Calculated properties

LAK with a full core hole on r2SCAN geometries run on amorphous InGaZnO4 of low density (5.53 g/cm³), O atom (neighbours Ga at 1.91 Å (which has 5 O), Zn at 1.97 Å (4 O), Zn at 2.13 Å (4 O), In at 2.15 Å (5 O)), defect-free, quenched sample 5, 1 eV broadening, energy scale calibrated to ZnO's measured peak (remark: such values missed their lab check; a learned potential made the glass) finished: rising-edge energy at 0.25 Mb in the O K-edge absorption spectrum = 532.24 eV, intensity-weighted mean energy of the O K-edge absorption (528–548 eV) = 538.38 eV, X-ray energy at which the O K-edge absorption has its only peak = 535.0 eV
LAK with a full core hole on r2SCAN geometries run on amorphous In-Ga-Zn oxide (In:Ga:Zn = 3:2:1), O atom (neighbours Ga at 1.85 Å (which has 4 O), In at 2.21 Å (6 O), In at 2.21 Å (6 O), Ga at 2.22 Å (5 O)), defect-free, quenched sample 4, 1 eV broadening, energy scale calibrated to ZnO's measured peak (remark: such values missed their lab check; a learned potential made the glass) finished: rising-edge energy at 0.25 Mb in the O K-edge absorption spectrum = 531.86 eV, intensity-weighted mean energy of the O K-edge absorption (528–548 eV) = 538.63 eV, photon energy of the 1st of 3 absorption maxima at the oxygen K edge = 534.4 eV, photon energy of O K-edge absorption peak 2 of 3 = 537.9 eV, O K-edge XANES peak position (peak 3 of 3) = 543.4 eV
r2SCAN with half a core hole run on amorphous InZnO_x (In/Zn = 5/1), O atom (neighbours Zn at 2.09 Å (which has 4 O), In at 2.11 Å (5 O), In at 2.16 Å (5 O), In at 2.21 Å (6 O)), quenched sample no. 6, free of defects, convolved with a 1 eV broadening function, energies calibrated on the observed peak of ZnO (remark: such values missed their lab check; a learned potential made the glass) finished: rising-edge energy at 0.25 Mb in the O K-edge absorption spectrum = 531.67 eV, intensity-weighted mean energy of the O K-edge absorption (528–548 eV) = 538.24 eV, photon energy of the 1st of 2 absorption maxima at the oxygen K edge = 533.6 eV, photon energy of O K-edge absorption peak 2 of 2 = 537.2 eV
LAK with a full core hole on r2SCAN geometries run on amorphous GaZnO_x (Ga/Zn = 5/1), O atom (neighbours Ga at 1.84 Å (which has 3 O), Ga at 1.86 Å (4 O), Zn at 1.87 Å (4 O); 2.96 Å from the defect) at an O vacancy (charge 0; the missing O was bonded to 3 Ga; nearest metals Ga at 1.5 Å, Ga at 1.6 Å, Ga at 2.2 Å, Ga at 3.4 Å and Ga at 3.7 Å), 1 eV smearing, energy calibration from the experimental ZnO peak position (remark: such values missed their lab check; a learned potential made the glass) finished: rising-edge energy at 0.25 Mb in the O K-edge absorption spectrum = 532.80 eV, intensity-weighted mean energy of the O K-edge absorption (528–548 eV) = 538.80 eV, photon energy of the 1st of 2 absorption maxima at the oxygen K edge = 535.1 eV, photon energy of O K-edge absorption peak 2 of 2 = 537.0 eV
r2SCAN with a full core hole run on Ga2O3 in the amorphous phase, O atom (neighbours Ga at 1.83 Å (which has 4 O), Ga at 1.89 Å (5 O), Ga at 2.14 Å (5 O); 1.59 Å from the defect) at an O vacancy (charge +2; the missing O was bonded to 3 Ga; nearest metals Ga at 1.4 Å, Ga at 2.0 Å, Ga at 2.3 Å, Ga at 2.7 Å and Ga at 3.3 Å), 1 eV smearing, energy calibration from the experimental ZnO peak position (remark: such values missed their lab check; a learned potential made the glass) finished: rising-edge energy at 0.25 Mb in the O K-edge absorption spectrum = 532.06 eV, intensity-weighted mean energy of the O K-edge absorption (528–548 eV) = 538.88 eV, photon energy of the 1st of 4 absorption maxima at the oxygen K edge = 533.6 eV, photon energy of O K-edge absorption peak 2 of 4 = 539.0 eV, O K-edge XANES peak position (peak 3 of 4) = 541.4 eV, oxygen K-edge absorption peak energy (4th of 4 peaks) = 544.9 eV
r2SCAN with a full core hole run on amorphous InGaO_x (In/Ga = 1/2), O atom (neighbours Ga at 1.88 Å (which has 4 O), Ga at 1.90 Å (4 O), Ga at 1.91 Å (4 O); 2.08 Å from the defect) at an O vacancy (charge +2; the missing O was bonded to 3 Ga; nearest metals Ga at 2.0 Å, Ga at 2.1 Å, Ga at 2.2 Å, In at 3.2 Å and Ga at 3.7 Å), 1 eV smearing, energy calibration from the experimental ZnO peak position (remark: such values missed their lab check; a learned potential made the glass; includes a lasting rearrangement of the glass) finished: rising-edge energy at 0.25 Mb in the O K-edge absorption spectrum = 533.05 eV, intensity-weighted mean energy of the O K-edge absorption (528–548 eV) = 538.77 eV, photon energy of the 1st of 3 absorption maxima at the oxygen K edge = 534.4 eV, photon energy of O K-edge absorption peak 2 of 3 = 537.4 eV, O K-edge XANES peak position (peak 3 of 3) = 546.3 eV
LAK with a full core hole on r2SCAN geometries run on a-In–Ga–Zn–O with cation ratio In:Ga:Zn = 2:3:1, O atom (of a hydroxyl; neighbours Ga at 1.85 Å (which has 4 O), In at 2.21 Å (6 O); H at 1.000 Å; 1.0 Å from the defect) at interstitial H (charge +1; as a hydroxyl; nearest metals Ga at 2.4 Å, In at 2.6 Å, In at 2.9 Å, Zn at 3.0 Å and Ga at 3.1 Å), 1 eV smearing, energy calibration from the experimental ZnO peak position (remark: such values missed their lab check; a learned potential made the glass; includes a lasting rearrangement of the glass) finished: rising-edge energy at 0.25 Mb in the O K-edge absorption spectrum = 533.40 eV, intensity-weighted mean energy of the O K-edge absorption (528–548 eV) = 539.64 eV, photon energy of the 1st of 3 absorption maxima at the oxygen K edge = 535.8 eV, photon energy of O K-edge absorption peak 2 of 3 = 538.2 eV, O K-edge XANES peak position (peak 3 of 3) = 543.5 eV
LAK with a full core hole on r2SCAN geometries run on amorphous Ga-Zn oxide (Ga:Zn = 2:1), O atom (neighbours Ga at 1.88 Å (which has 4 O), Ga at 1.93 Å (5 O), Zn at 1.94 Å (4 O)), defect-free, quenched sample 6, 1 eV broadening, energy scale calibrated to ZnO's measured peak (remark: such values missed their lab check; a learned potential made the glass) finished: rising-edge energy at 0.25 Mb in the O K-edge absorption spectrum = 532.31 eV, intensity-weighted mean energy of the O K-edge absorption (528–548 eV) = 538.55 eV, photon energy of the 1st of 3 absorption maxima at the oxygen K edge = 534.0 eV, photon energy of O K-edge absorption peak 2 of 3 = 536.7 eV, O K-edge XANES peak position (peak 3 of 3) = 540.2 eV
r2SCAN with a full core hole run on a-In–Ga–Zn–O with cation ratio In:Ga:Zn = 1:4:1, O atom (neighbours Ga at 1.85 Å (which has 4 O), Ga at 1.94 Å (4 O), In at 2.14 Å (5 O)), quenched sample no. 6, free of defects, convolved with a 1 eV broadening function, energies calibrated on the observed peak of ZnO (remark: such values missed their lab check; a learned potential made the glass) finished: rising-edge energy at 0.25 Mb in the O K-edge absorption spectrum = 532.55 eV, intensity-weighted mean energy of the O K-edge absorption (528–548 eV) = 538.58 eV, photon energy of the 1st of 3 absorption maxima at the oxygen K edge = 534.5 eV, photon energy of O K-edge absorption peak 2 of 3 = 537.0 eV, O K-edge XANES peak position (peak 3 of 3) = 542.3 eV
LAK with a full core hole on r2SCAN geometries run on amorphous GaZnO_x (Ga/Zn = 1/1), O atom (neighbours Ga at 1.84 Å (which has 4 O), Ga at 1.86 Å (4 O), Zn at 1.95 Å (4 O)), defect-free melt-quenched model 8, after rearrangement to a lower-energy configuration, 1 eV broadening, energies calibrated against the measured peak of ZnO (remark: such values missed their lab check; a learned potential made the glass) finished: rising-edge energy at 0.25 Mb in the O K-edge absorption spectrum = 532.67 eV, intensity-weighted mean energy of the O K-edge absorption (528–548 eV) = 538.63 eV, photon energy of the 1st of 3 absorption maxima at the oxygen K edge = 535.3 eV, photon energy of O K-edge absorption peak 2 of 3 = 537.7 eV, O K-edge XANES peak position (peak 3 of 3) = 546.7 eV
r2SCAN with half a core hole run on amorphous InGaO_x (In/Ga = 1/5), O atom (of a hydroxyl; neighbours Ga at 1.84 Å (which has 4 O), In at 2.15 Å (6 O); H at 0.987 Å; 0.99 Å from the defect) at interstitial H (charge +1; as a hydroxyl; nearest metals Ga at 2.2 Å, Ga at 2.5 Å, In at 2.6 Å, Ga at 2.8 Å and Ga at 3.0 Å), 1 eV smearing, energy calibration from the experimental ZnO peak position (remark: such values missed their lab check; a learned potential made the glass) finished: rising-edge energy at 0.25 Mb in the O K-edge absorption spectrum = 534.20 eV, intensity-weighted mean energy of the O K-edge absorption (528–548 eV) = 540.54 eV, photon energy of the 1st of 3 absorption maxima at the oxygen K edge = 535.8 eV, photon energy of O K-edge absorption peak 2 of 3 = 540.3 eV, O K-edge XANES peak position (peak 3 of 3) = 546.8 eV
LAK with a full core hole on r2SCAN geometries run on amorphous InZnO_x (In/Zn = 2/1), O atom (neighbours Zn at 2.02 Å (which has 4 O), In at 2.10 Å (5 O), In at 2.14 Å (4 O), In at 2.19 Å (6 O)), quenched sample no. 6, free of defects, convolved with a 1 eV broadening function, energies calibrated on the observed peak of ZnO (remark: such values missed their lab check; a learned potential made the glass) finished: rising-edge energy at 0.25 Mb in the O K-edge absorption spectrum = 532.02 eV, intensity-weighted mean energy of the O K-edge absorption (528–548 eV) = 538.14 eV, photon energy of the 1st of 2 absorption maxima at the oxygen K edge = 533.8 eV, photon energy of O K-edge absorption peak 2 of 2 = 536.7 eV